{"formula": "α-cristobalite SiO2(101) with 4.9 single silanols per nm²", "case": "reaction O-MoCl4* + H2O2 → O-MoCl3(OOH)* + HCl (co-reactant's ligand exchange; following O-H* + MoCl5 → O-MoCl4* + HCl; the grafted Mo is bonded to one O of the surface), 1.63 nm² cell", "xc": "transition-state theory on HSE06-D3(BJ)//r2SCAN+rVV10 with a ωB97M-V cluster correction", "remark": "r2SCAN+rVV10 missed its lab check on barriers; a lower path may exist; the products lie above the transition state; the saddle may be that of another motion", "base-10 logarithm of the per-site rate (s⁻¹, per free site) of barrier crossing from the gas at 1 Torr and 100 °C": 1.8, "base-10 logarithm of the per-site rate (s⁻¹, per free site) of barrier crossing from the gas at 1 Torr and 200 °C": 1.8, "base-10 logarithm of the per-site rate (s⁻¹, per free site) of barrier crossing from the gas at 1 Torr and 300 °C": 1.7, "base-10 logarithm of the per-site rate (s⁻¹, per free site) of barrier crossing from the gas at 1 Torr and 400 °C": 1.8, "log10[k(100 °C)/s⁻¹], starting from the adsorbed state": 2.0, "log10[k(200 °C)/s⁻¹], starting from the adsorbed state": 4.6}